DFT results

1. antipolar orthorhombic (Pbca) Hf0.5Zr0.5O2 with Al on 6.25% of the cation sites and compensating vacancies on 1.56% of the O sites, clamped to the polar phase's (111) plane at +1% biaxial strain, in its own lowest orientation, one quasi-random Hf15Zr15Al2O63 cell: r²SCAN (remark: not checked against measurements) shortest cell edge in the pseudocubic setting 5.031 angstrom, bpc (apc ≤ bpc ≤ cpc) 5.088 angstrom, long-axis lattice parameter of the pseudocubic cell 5.249 angstrom
2. B-Ta2O5, tantalum-site zinc: DD-RSH-CAM d_min(Zn–O), q = +3 1.81 angstrom, distance of the Zn atom from the lattice site, charge +3 1.60 angstrom, d_min(Zn–O), q = +2 1.83 angstrom, distance of the Zn atom from the lattice site, charge +2 1.46 angstrom, d_min(Zn–O), q = +1 1.84 angstrom, distance of the Zn atom from the lattice site, charge +1 1.21 angstrom
3. W monomer on Pt(111): r2SCAN+rVV10 (remark: the program warned about an electronic state) nearest-neighbour distance to Pt at the saddle point for the most facile hop 2.31 angstrom, zTS − z_top(clean) for the lowest-barrier hop 1.55 angstrom, Bader partial charge at the lowest-barrier hop's transition state 1.11 e, abs(ms) of the adatom from Hirshfeld partitioning, saddle point of the lowest-barrier hop 0.56 Bohr magnetons
4. Σ27 (552)[1-10] symmetric tilt grain boundary in bcc Mo: RPBE (remark: the same calculation in r2SCAN missed its lab check) grain boundary energy 1.987 J/m²
5. the reaction RhCl3* + AlI2* → AlClI2* + RhCl2* on Al/Rh-terminated RhAl(110): RPBE//rev-vdW-DF2 (remark: this method puts whole depositions too far uphill; a pose with a barely broken bond is lower) reaction energy relative to isolated adsorbed species, without coadsorbate interactions -0.96 eV
6. dissociation of adsorbed CHOH into adsorbed HCO and an adsorbed H atom on Si-terminated PtSi(011) (axes b < a < c): RPBE//rev-vdW-DF2 forward activation barrier from the adsorbed reactant 0.41 eV
7. β-Si3N4(0001) (6.0 NH2/nm², 6.0 NH/nm²), Hf atom (in C6H18HfN3; bonded to 3 N, and to 2 N of the surface) of the adsorbed product of the step N-Hf(NEtMe)3* + NH3 → N-Hf(NH2)(NEtMe)2* + HNEtMe (earlier: Hf(NEtMe)4 binds at N-H and loses NEtMe as HNEtMe), coverage 0.67 × 10¹⁴ cm⁻²: r2SCAN ΔSCF on r2SCAN+rVV10 geometries (remark: not checked against measurements; the product may have lower forms; less sure for a transition metal in a compound) Hf 4f7/2 binding energy shift relative to Hf bonded to 4 N in gas-phase Hf(NEtMe)4 -0.99 eV, initial-state part of the Hf 4f7/2 shift (relative to Hf bonded to 4 N in gaseous Hf(NEtMe)4) -0.24 eV, final-state (screening) part of the Hf 4f7/2 shift (relative to Hf bonded to 4 N in gaseous Hf(NEtMe)4) -0.75 eV
8. reaction Al(CH3CH(CH2)CH3)(Cp)* → Al(Cp)* + CH3CH(CH2)CH3* on Al-terminated Al3Ta(110): rev-vdW-DF2 (remark: this method puts whole depositions too far uphill) reaction energy relative to isolated adsorbed species, without coadsorbate interactions 0.17 eV
9. C [Fd-3m], S on C's site, charge +2: r²SCAN d_S–C (4 nearest C) 1.69 angstrom, harmonic sulfur–carbon stretch constant for the 4 closest carbon atoms 17.6 eV/Å²
10. F_O in amorphous In-Ga-Zn-O (In:Ga:Zn = 1:1:4), O site, original bond lengths 1.84 Å (Ga), 1.99 Å (Zn), 2.18 Å (In), 2.25 Å (Zn): r²SCAN (remark: a learned potential made the glass; not checked against measurements; one site in one model; in a larger cell the conduction band may take its electrons) E_CBM - E(+/-) -0.48 eV
11. Ru(0001)-(2×2) with 0.25 ML of O in hcp sites, C atom (bonded to O and Ru, and to 3 Ru of the surface; one of 3 alike) of intact adsorbed tricarbonyl(1,3-cyclohexadiene)ruthenium, coverage 0.99 × 10¹⁴ cm⁻²: r2SCAN+rVV10 carbon–oxygen bond length 1.24 angstrom, carbon–ruthenium bond length 2.00 angstrom, shortest C–Ru bond length to the surface 2.17 angstrom, maximum bond length r_max(C–Ru_surf) 2.22 angstrom, Δz above the uppermost heavy atom of the adsorbate-free surface 0.5 angstrom
12. reactant complex of the gas-phase reaction Ru(tmm)(CO)2 + C6H5OH → RuH(OC6H5)(tmm)(CO)2, singlet; second reactant: a molecular model of a phenolic hydroxyl; surface modeled: an oxidised carbon mask, or a resist; tmm: trimethylenemethane: PBE0-D3(BJ)//ωB97X-D3(BJ) (remark: not checked against measurements) ΔH(298 K) relative to separated reactants -80.4 kJ/mol
13. amorphous gallium-zinc oxide (5:1 Ga:Zn), Ga atom (neighbours O at 1.84, 1.85, 1.88 and 1.88 Å; nearest metal Ga at 2.97 Å; 4.73 Å from the defect) at an O vacancy (charge +1; the missing O was bonded to 2 Ga and 1 Zn; nearest metals Ga at 1.9 Å, Ga at 2.0 Å, Zn at 2.5 Å, Ga at 3.0 Å and Ga at 3.2 Å): r²SCAN (remark: not checked against measurements; a learned potential made the glass; this method's Ga and In couplings were 30 to 70% too small in two measured radicals; the isotropic part lacks core polarization; this form is never the stable one in HSE06) isotropic ⁶⁹Ga hyperfine interaction A_iso 73.3 MHz, principal ⁶⁹Ga hyperfine coupling constant of smallest magnitude 70.1 MHz, intermediate-magnitude principal value of the ⁶⁹Ga hyperfine tensor 70.8 MHz, largest-magnitude principal value of the ⁶⁹Ga hyperfine tensor 79.1 MHz
14. a (001) superlattice of anatase TiO2 and ZrO2, 3 and 1 cation planes in turn, stress-free, space group P21, the ideal anatase cell's axes a ≤ b: LDA (remark: not checked against measurements) polar displacement parallel to a averaged over titanium sites 0.010 angstrom, mean polar displacement Δ_Ti along b 0.010 angstrom, average polar displacement of Ti along c 0.000 angstrom
15. baddeleyite-type HfO2, oxygen-site phosphorus, O sublattice position coordinated by 4 Hf atoms, mean separation 2.20 Å, total spin magnetization 0 μB (charge state +5), 1 μB (charge state +4), metastable state of the +5 defect: HSE06 (remark: it has rearranged away from the named sites; one charge is never the lowest (negative U); an unsure charge correction; such values missed their lab check) structural relaxation energy of the q = +5 state from the atomic positions of the q = +4 state 2.09 eV, structural relaxation energy of the q = +4 state from the atomic positions of the q = +5 state 2.40 eV
16. wet-etch step in which aqueous HF breaks the Ge-O bond of GeH(GeH3)2-OH (a cluster representing germanium), with 3 extra explicit water molecules and 1 M etchant, via a direct route with no adduct, other than the lowest route identified: ωB97M-V/C-PCM//B3LYP-D4 (remark: this method missed its lab check) activation free energy at 25 °C (largest rise from the reactants or any earlier minimum) 73.9 kJ/mol
17. polar orthorhombic (Pca21) HfO2 with Ce on 12.5% of the cation sites, with the dopants clustered on neighbouring sites, stress-free, Hf28Ce4O64 cell: r2SCAN+rVV10 average Bader charge of Ce 2.42 e, average Bader charge of Hf 2.73 e, average Bader charge of O -1.35 e
18. LuNi2Si2 [I4/mmm], r2SCAN structure: PBEsol product of bulk resistivity and electron mean free path for current along a, with constant mean free path 11.4 ×10⁻¹⁶ Ω m², (ρ₀λ)_c, constant mean free path 7.37 ×10⁻¹⁶ Ω m², ratio λ/⟨σ⟩ of mean free path to direction-averaged conductivity (constant λ) 9.66 ×10⁻¹⁶ Ω m²
19. GaSb [No. 216], 30° Shockley partials, Burgers vector 1/6⟨112⟩, line along ⟨110⟩, glide plane (111), core structure: Ga core: glide set, with its core atoms paired along the line; Sb core: glide set, unreconstructed, dipole array with cores 21 Å apart: r²SCAN (remark: not checked against measurements) pre-logarithmic factor of the dislocation elastic energy 0.112 eV/Å, dislocation excess volume per unit length (average of Ga and Sb cores) 1.9 Å³/Å
20. OH-terminated a-MoO3 (4.1 OH/nm²) as a model for molybdenum native oxide, reaction O-H* + HfCp(OMe)3 → O-Hf(OMe)3* + CpH (HfCp(OMe)3 = (cyclopentadienyl)trimethoxohafnium), in-plane cell area 1.46 nm², pressure of the gas 10 Pa: transition-state theory on optB88-vdW//r2SCAN+rVV10 (remark: r2SCAN+rVV10 missed its lab check on sticking probabilities; includes a rearrangement of the surface; one patch of a glass that a learned potential made; with estimated vibrations) common logarithm of the forward reaction rate coefficient (per second, from the adsorbed state) at 250 °C 5.8
21. gas-phase reaction Ga(NHMe)3 → GaH(NHMe)2 + HN=CH2: r2SCAN-D4//PBE0-D3(BJ) (remark: not checked against measurements) reaction enthalpy at 298 K 125.0 kJ/mol
22. Al-doped 4H-SiC (P6₃mc, 3.0×10²¹ cm⁻³, 6.25% of C sites substituted), uncharged dopants in a regular array, each on a hexagonal site next to 4 silicon atoms, r2SCAN lattice as before doping, 3m symmetry at the dopant, SOC ignored: TASK on r2SCAN geometries (remark: not checked against measurements; another form is close in energy, and other methods may prefer it; the conduction band edge is ill-defined) minority-spin energy shift of the lowest split CBM component (doped minus undoped) -2.058 eV, spectral weight w of the lowest-lying sublevel of the minority-spin conduction-band edge 8 %, shift of the second-lowest minority-spin CBM-derived level upon doping -0.507 eV, spectral weight of the second-lowest-energy component of the split conduction band minimum in the minority-spin channel 12 %, shift on doping of the third-lowest level into which the conduction band edge splits (minority spin) -0.122 eV, spectral weight of the third-lowest level into which the conduction band edge splits (minority spin) 34 %
23. ZrBr4 [No. 13]: r2SCAN+rVV10//rev-vdW-DF2 (remark: not checked against measurements; has imaginary modes) formation energy from the elements (from solid Zr and Br₂ gas) -1.83 eV/atom
24. the gas-phase dissociation Hf(OiPr) → Hf + OiPr: r2SCAN-D4//ωB97X-D3(BJ) (remark: not checked against measurements; an atom's spin-orbit lowering may be too small) bond dissociation energy D_0 5.22 eV
25. elementary step cyclo[C(CH2CH3)(SiI3)CHCHCHCH]_ads → cyclo[C(CH2CH3)(SiI2)CHCHCHCH]_ads + I_ads at the Si-terminated NiSi2(111) surface: r2SCAN+rVV10//rev-vdW-DF2 (remark: the same calculation in rev-vdW-DF2 missed its lab check; the barrier may be too low, as DFT didn't follow the whole path) forward activation barrier from the adsorbed reactant 0.85 eV, transition-state level on the energy profile, with the gas-phase reactant as zero -0.36 eV
26. InGaZnO4 in the amorphous phase, O atom (bonded to 1 In, 1 Ga and 1 Zn; to 1 In, 1 Ga and 2 Zn without the defect; 2.51 Å from the defect) at interstitial H (charge -1; as a hydroxyl; nearest metals Zn at 2.5 Å, Zn at 2.6 Å, In at 2.6 Å, In at 2.8 Å and Ga at 2.9 Å): HSE06 on r2SCAN geometries (remark: such values missed their lab check; a learned potential made the glass; metals trap two of the electrons, and in HSE06 such forms are almost never as stable as charge +1; includes a lasting rearrangement of the glass; the sign means little, as η is near 1) C_Q (e²qQ/h) of ¹⁷O 2.60 MHz
27. B sitting interstitially at the (211) twin boundary in WSi2 (C11b structure), energetically preferred site, 0.85 nm² of boundary area per solute atom: r²SCAN solute-to-nearest-Si distance for the B solute 1.88 angstrom, solute-to-nearest-W distance for the B solute 2.27 angstrom, net Bader charge of the B solute -2.35 e, Voronoi volume VV of solute B 10.8 Å³
28. amorphous indium gallium zinc oxide with an atomic ratio of In:Ga:Zn = 4:2:3, O atom (of a hydroxyl; neighbours Ga at 1.96 Å (which has 3 O), Zn at 1.99 Å (4 O), In at 2.30 Å (5 O); H at 1.035 Å; 1.04 Å from the defect) at an O vacancy holding two H (charge +2; as one H on metal and a hydroxyl; the missing O was bonded to 2 In and 2 Ga; nearest metals Ga at 1.8 Å, Ga at 2.2 Å, In at 2.4 Å, In at 2.5 Å and Zn at 3.5 Å): r2SCAN ΔSCF (remark: a learned potential made the glass; without the cell's charged background, about 0.2 eV higher per unit of positive charge) O 1s chemical shift in binding energy, referenced to the average of all O sites in the defect-free film 1.89 eV
29. bare Cu(111) versus methylated amorphous SiO2 (a model of SiOCH), with 2.8 Si-CH3 and 1.4 OH per nm², initial uptake of RuO4 after the inhibitor acetylacetone (enol) (100 Pa; a layer with a one-molecule gap in each cell wherever it stays), precursor at 10 Pa: transition-state theory on optB88-vdW//r2SCAN+rVV10 (no better than guessing on published processes) (remark: r2SCAN+rVV10 missed its lab check on sticking probabilities; first steps on ideal surfaces, not a film's selectivity; one patch of a glass that a learned potential made; the slab may have a lower form; this approach missed its lab check on selectivity; uptake on Cu(111) may be too high; uptake on SiOCH may be too low) log10[uptake rate on Cu(111) / uptake rate on SiOCH] at 150 °C 12.0, log10[uptake rate on Cu(111) / uptake rate on SiOCH] at 250 °C 10.5, log10[uptake rate on Cu(111) / uptake rate on SiOCH] at 350 °C 9.5
30. Sc + In system (two neutral atoms in free space), b = 0 trajectory on the lowest electronic state found, as a function of relative translational energy: scalar-relativistic LDA (remark: not checked against measurements) internuclear separation at closest approach for E = 1000 eV 0.601 angstrom, internuclear separation at closest approach for E = 3000 eV 0.4124 angstrom
31. gas-phase dissociation GeCl2(SMe2) → GeCl2 + Me2S: B2GP-PLYP-D3(BJ)//ωB97X-D3(BJ) (remark: not checked against measurements) bond dissociation energy D_0 0.87 eV
32. the gas-phase dissociation MoCl3Br → MoCl3 + Br: PBE0-D3(BJ)//ωB97X-D3(BJ) (remark: not checked against measurements) bond dissociation energy D_0 2.85 eV